C on As's site in Sr3Al2As4 (C2/c) (site 8f at 0.16 0.08 0.57) was studied in r2SCAN+rVV10 with HSE06 band edges (remark: further charges may be stable), where its no. of unpaired electrons for defect charge 0 equals 1 and its no. of unpaired electrons for defect charge -1 equals 0.00.
Within r2SCAN with HSE06 band edges, substitutional silicon on the nitrogen site in α-germanium(IV) nitride (site 6c at 0.0 0.68 0.04) (remark: further charges may be stable) is found to have a no. of unpaired electrons for defect charge +3 of 0.00, a no. of unpaired electrons for defect charge +1 of 0.00, a no. of unpaired electrons for defect charge 0 of 1 and a no. of unpaired electrons for defect charge -1 of 0.00.